{"formula": "orthorhombic Au₇ZnIn₂Sb₂", "sg": "Fmmm", "xc": "DFT-PBEsol", "remark": "doubtful: it relaxed to a cell whose proportions differ from the given one's by over 8%", "N(E) within ~0.4 eV of E_F [states/eV per atom]": 0.357}
{"formula": "cubic MnCo₂Ge", "sg": "Fm3̄m", "case": "substitutional tin impurity at the manganese site, 1 out of 8", "xc": "BEEF-vdW", "N(E) within ~0.4 eV of E_F [states/eV per atom]": 0.363, "near-E_F spin polarization [%]": 66.10, "total magnetization of the cell [μ_B]": 37, "max. atomic spin moment m_s [μ_B]": 3.124}
{"formula": "orthorhombic CdPd₁₇Te₁₂", "sg": "Amm2", "xc": "HSE12s", "N(E) within ~0.4 eV of E_F [states/eV per atom]": 0.400}
{"formula": "Pt4Ni3PdAu4Ga4", "sg": "I4mm", "xc": "DFT-HSE06", "N(E) within ~0.4 eV of E_F [states/eV per atom]": 0.246, "ΔE_mix vs. P4mm PtPdAuGa and P4mm PtNiAuGa [meV per atom]": 11.12}
{"formula": "Ti4ZnN2", "sg": "Cmcm", "case": "neutral Zn-on-Ti antisite (14-fold site), 42-atom cell", "xc": "DFT-HSE06", "N(E) within ~0.4 eV of E_F [states/eV per atom]": 0.332}
{"formula": "trigonal ordered PtS₀.₅Se₁.₅", "sg": "P3m1", "xc": "optB88-vdW", "remark": "doubtful: the average over energy may be far from the value at the Fermi level itself, and can even change the other way", "N(E) within ~0.4 eV of E_F [states/eV per atom]": 0.198}
{"formula": "rhombohedral Zr₂VFe₃", "sg": "R3̄m", "case": "substitutional tantalum impurity at the zirconium site, 1 out of 8", "xc": "DFT (LDA)", "N(E) within ~0.4 eV of E_F [states/eV per atom]": 1.222, "near-E_F spin polarization [%]": -10.25, "total magnetization of the cell [μ_B]": 11.59, "max. atomic spin moment m_s [μ_B]": 1.322}
{"formula": "cubic Ge₇C", "sg": "P4̄3m", "case": "neutral carbon vacancy, 32-atom supercell", "xc": "optB88-vdW", "N(E) within ~0.4 eV of E_F [states/eV per atom]": 0.318}
{"formula": "FeRh4Si2", "sg": "R-3m", "case": "Cr substituting for Fe, 1 in 4", "xc": "DFT-HSE06", "N(E) within ~0.4 eV of E_F [states/eV per atom]": 0.258, "near-E_F spin polarization [%]": 9.16, "total magnetization of the cell [μ_B]": 16.29, "max. atomic spin moment m_s [μ_B]": 3.608}
{"formula": "tetragonal YRuPO", "sg": "P4/nmm", "case": "neutral oxygen vacancy, 32-atom supercell", "xc": "HSEsol", "N(E) within ~0.4 eV of E_F [states/eV per atom]": 0.176}
{"formula": "trigonal AgCu₈In₃", "sg": "P3m1", "case": "neutral indium vacancy (next to 12 Cu and 4 In), 36-atom supercell", "xc": "DFT-HSE06", "N(E) within ~0.4 eV of E_F [states/eV per atom]": 0.274}
{"formula": "orthorhombic Ti₈Ta₈C₁₅N", "sg": "Fmm2", "xc": "DFT-HSE06", "N(E) within ~0.4 eV of E_F [states/eV per atom]": 0.220}
{"formula": "tetragonal Ni₄Te₃SO₄", "sg": "I4mm", "xc": "AM05", "N(E) within ~0.4 eV of E_F [states/eV per atom]": 0.685, "near-E_F spin polarization [%]": -11.19, "max. atomic spin moment m_s [μ_B]": 0.815}
{"formula": "trigonal Hf₂ZrNbS₈", "sg": "P3̄m1", "xc": "rev-vdW-DF2", "N(E) within ~0.4 eV of E_F [states/eV per atom]": 0.232}
{"formula": "tetragonal Sc₄PdIn₃", "sg": "P4/mmm", "xc": "HISS", "N(E) within ~0.4 eV of E_F [states/eV per atom]": 0.506}
{"formula": "rhombohedral Ta₄MoS₃Se₇", "sg": "R3m", "xc": "HSE06+D3(BJ)", "N(E) within ~0.4 eV of E_F [states/eV per atom]": 0.444}
{"formula": "orthorhombic PdPt₄Ag₃", "sg": "Amm2", "xc": "DFT-HSE06", "N(E) within ~0.4 eV of E_F [states/eV per atom]": 0.543}
{"formula": "V2Fe5Pt", "sg": "C222", "xc": "DFT-r2SCAN", "remark": "doubtful", "N(E) within ~0.4 eV of E_F [states/eV per atom]": 0.782, "near-E_F spin polarization [%]": -58.08, "max. atomic spin moment m_s [μ_B]": 2.558}
{"formula": "monoclinic Pd₄Ag₂Cu₃", "sg": "C2/m", "xc": "HSEsol", "N(E) within ~0.4 eV of E_F [states/eV per atom]": 0.269}
{"formula": "hexagonal MnFeSi", "sg": "P6̄2m", "case": "substitutional aluminum impurity at the iron site, 11.1% Al doping", "xc": "DFT-r2SCAN", "N(E) within ~0.4 eV of E_F [states/eV per atom]": 0.416, "near-E_F spin polarization [%]": -47.26, "total magnetization of the cell [μ_B]": 41.4, "max. atomic spin moment m_s [μ_B]": 3.240}
{"formula": "rhombohedral CaRuPd₂Ga₄", "sg": "R3̄m", "xc": "r²SCAN+SOC", "N(E) within ~0.4 eV of E_F [states/eV per atom]": 0.382}
{"formula": "orthorhombic Sr₂Ag₃Au₃Ga₈", "sg": "Immm", "xc": "mBEEF", "N(E) within ~0.4 eV of E_F [states/eV per atom]": 0.356}
{"formula": "LaPd4Zn7Ga", "sg": "Cm", "case": "close pair", "xc": "DFT-r2SCAN", "remark": "doubtful: the cells may differ in a second way, such as a distortion that only some of them made, so their differences needn't come from the stated change", "N(E) within ~0.4 eV of E_F [states/eV per atom]": 0.435}
{"formula": "rhombohedral SrNiCuZn", "sg": "R3m", "case": "substitutional cobalt impurity at the nickel site, 1 out of 8", "xc": "DFT-r2SCAN", "N(E) within ~0.4 eV of E_F [states/eV per atom]": 0.520}
{"formula": "hexagonal Nb₃Se₄", "sg": "P6₃/m", "xc": "AM05", "N(E) within ~0.4 eV of E_F [states/eV per atom]": 0.466}
{"formula": "Nb₂AlC MAX phase", "case": "substitutional tin impurity at the aluminum site, 25% Sn doping", "xc": "MS-PBEl", "N(E) within ~0.4 eV of E_F [states/eV per atom]": 0.406}
{"formula": "Mo3Si5C8", "sg": "R3m", "case": "P substituting for Si (site 4 of 5), 20% P", "xc": "DFT-HSE06", "N(E) within ~0.4 eV of E_F [states/eV per atom]": 0.326}
{"formula": "rhombohedral La₂Ru₃Ni", "sg": "R3̄m", "xc": "BEEF-vdW", "N(E) within ~0.4 eV of E_F [states/eV per atom]": 0.953}
{"formula": "tetragonal CaNi₄Sn₂", "sg": "I4/mcm", "case": "substitutional gallium impurity at the tin site, 1 out of 8", "xc": "DFT-r2SCAN", "N(E) within ~0.4 eV of E_F [states/eV per atom]": 0.661}
{"formula": "orthorhombic Au₃InSb₂", "sg": "Cmcm", "xc": "rSCAN", "N(E) within ~0.4 eV of E_F [states/eV per atom]": 0.357}
{"formula": "orthorhombic CaCu₂O₃", "sg": "Pmmn", "case": "substitutional indium impurity at the calcium site, 1 out of 8", "xc": "DFT-PBEsol", "N(E) within ~0.4 eV of E_F [states/eV per atom]": 0.317}
{"formula": "trigonal SrYPt₂P₂", "sg": "P3̄m1", "case": "neutral yttrium vacancy, 24-atom supercell", "xc": "r²SCAN+SOC", "N(E) within ~0.4 eV of E_F [states/eV per atom]": 0.511}